compound; symmetry; theory; density of states at the Fermi energy including spin-orbit interaction [per eV per atom]
ScZr3Sb2; I4mm; r²SCAN; 0.92
Mo6SnSe8 Chevrel phase; -; r²SCAN; 0.44